DFT results

Within r2SCAN on r2SCAN+rVV10 geometries, a C atom (bonded to H and 2 C; the lower in binding energy of 2 such; one of 2 alike) of gaseous pyridine (molecule in vacuo) is found to have a C Bader charge (ground state) of -0.08 e and a C Bader charge (core-hole state, incl. hole charge) of -1.24 e.
A C atom (in C2H5; bonded to 3 H and C; one of 2 alike) of reacted GaEt3 (split into C2H5Ga (on Ni) and 2 × C2H5 (on Si)) on bare NiSi(010), in the setting Pnma, whose b is the shortest axis (coverage 0.89 per nm²) was studied in r2SCAN on r2SCAN+rVV10 geometries (remark: the thin slab distorts; the surface is metastable, as it has a lower form; other products may be lower), where its C Bader charge (ground state) equals -0.04 e, its C Bader charge (core-hole state, incl. hole charge) equals -1.12 e, its screening electrons gained by the adsorbate with the core hole (Bader count, which overstates charge transfer) equals 0.45 and its spread of the C 1s initial-state shifts across like atoms (highest minus lowest) equals 0.19 eV.
A C atom (bonded to 3 H and C) of intact adsorbed EtCOOH on non-crystalline Al2O3 carrying 7.2 OH per nm² of surface (adsorbate coverage of 0.90 per nm²) was studied in r2SCAN on r2SCAN+rVV10 geometries (remark: one small patch, and a learned potential made the glass; the surface is metastable, as it has a lower form), where its C Bader charge (ground state) equals 0.07 e, its C Bader charge (core-hole state, incl. hole charge) equals -1.10 e and its screening electrons gained by the adsorbate with the core hole (Bader count, which overstates charge transfer) equals 0.06.
Within r2SCAN on r2SCAN+rVV10 geometries, a C atom (in C2H2; bonded to H and C, and to O of the surface) of reacted C2H2 (turned into C2H3O (with OH from the slab, on Si)) on (101) surface of α-cristobalite SiO2 with a single-silanol density of 4.9 nm⁻² (adsorbate coverage of 0.61 per nm²) (remark: other products may be lower) is found to have a C Bader charge (ground state) of 0.23 e, a C Bader charge (core-hole state, incl. hole charge) of -0.56 e and a screening electrons gained by the adsorbate with the core hole (Bader count, which overstates charge transfer) of 0.73.
A C atom (bonded to 2 H and O, and to Cu of the surface) of intact adsorbed HCHO on clean Cu(111) (adsorbate coverage of 1.14 per nm²) was studied in r2SCAN on r2SCAN+rVV10 geometries, where its C Bader charge (ground state) equals 0.48 e, its C Bader charge (core-hole state, incl. hole charge) equals -0.53 e and its screening electrons gained by the adsorbate with the core hole (Bader count, which overstates charge transfer) equals 0.96.
A C atom (in CH3Al; bonded to 3 H and Al) of reacted AlHMe2 (split into CH3Al (on Mo), H (on Mo) and CH3 (on Mo)) on clean Mo(110) (adsorbate coverage of 0.89 per nm²) was studied in r2SCAN on r2SCAN+rVV10 geometries (remark: other products may be lower; a charge-transfer final state, so the main line may lie higher), where its C Bader charge (core-hole state, incl. hole charge) equals -1.37 e and its screening electrons gained by the adsorbate with the core hole (Bader count, which overstates charge transfer) equals 0.90.
A C atom (bonded to H, O and 2 C) of intact adsorbed AlMe2(OiPr) on bare a-InGaZnO4 surface (adsorbate coverage of 0.86 per nm²) was studied in r2SCAN on r2SCAN+rVV10 geometries (remark: one small patch, and a learned potential made the glass), where its C Bader charge (ground state) equals 0.46 e, its C Bader charge (core-hole state, incl. hole charge) equals -0.57 e and its screening electrons gained by the adsorbate with the core hole (Bader count, which overstates charge transfer) equals 0.14.
A C atom (in CH3; bonded to 3 H, and to Al of the surface; one of 2 alike) of reacted InMe3 (split into CH3In (on N) and 2 × CH3 (on Al)) on pristine AlN(10-10) (adsorbate coverage of 1.08 per nm²) was studied in r2SCAN on r2SCAN+rVV10 geometries (remark: other products may be lower), where its C Bader charge (ground state) equals -0.68 e, its C Bader charge (core-hole state, incl. hole charge) equals -1.33 e, its screening electrons gained by the adsorbate with the core hole (Bader count, which overstates charge transfer) equals 0.20 and its spread of the C 1s initial-state shifts across like atoms (highest minus lowest) equals 0.20 eV.
Within r2SCAN on r2SCAN+rVV10 geometries, a C atom (in C8H10O2Ru; bonded to 3 C and Ru; one of 2 alike) of the adsorbed product of the step Ru(dmbd)(CO)3 → Ru(dmbd)(CO)2* + CO (dmbd = 2,3-dimethylbutadiene) on β-Si3N4 (0001) facet functionalized with NH2 at 6.0/nm² and NH at 6.0/nm² (adsorbate coverage of 0.67 per nm²) (remark: the product may have lower forms) is found to have a C Bader charge (ground state) of -0.13 e, a C Bader charge (core-hole state, incl. hole charge) of -1.20 e and a screening electrons gained by the adsorbate with the core hole (Bader count, which overstates charge transfer) of 0.12.
A C atom (in C14H17Ru; bonded to 3 C and Ru; C-C 1.43 to 1.50 Å, C-Ru 2.17 Å) of the adsorbed product of the step Ru(EtCp)2 → C14H17Ru* + H* (Ru(EtCp)2 dissociates at a C-H bond of an ethyl's CH3) on clean Ru(0001) (adsorbate coverage of 0.99 per nm²) was studied in r2SCAN on r2SCAN+rVV10 geometries (remark: the product may have lower forms), where its C Bader charge (ground state) equals -0.05 e.
Within r2SCAN on r2SCAN+rVV10 geometries, a C atom (in C6H18HfN3; bonded to 3 H and N; one of 6 alike) of the adsorbed product of the step O-H* + Hf(NMe2)4 → O-Hf(NMe2)3* + HNMe2 on monoclinic ZrO2(-111) hydroxylated to 4.5 bridged OH groups/nm² (adsorbate coverage of 0.75 per nm²) (remark: the product may have lower forms) is found to have a C Bader charge (ground state) of 0.37 e, a C Bader charge (core-hole state, incl. hole charge) of -0.77 e, a screening electrons gained by the adsorbate with the core hole (Bader count, which overstates charge transfer) of 0.15 and a spread of the C 1s initial-state shifts across like atoms (highest minus lowest) of 0.48 eV.
A C atom (in C10H10Co2O4; bonded to C and 2 Co, and to 3 Rh of the surface) of reacted dicobalt hexacarbonyl tert-butylacetylene (split into C10H10Co2O4 (on Rh) and 2 × CO (on Rh)) on clean Rh(111) (adsorbate coverage of 1.01 per nm²) was studied in r2SCAN on r2SCAN+rVV10 geometries (remark: other products may be lower), where its C Bader charge (ground state) equals -0.49 e, its C Bader charge (core-hole state, incl. hole charge) equals -1.12 e and its screening electrons gained by the adsorbate with the core hole (Bader count, which overstates charge transfer) equals 1.17.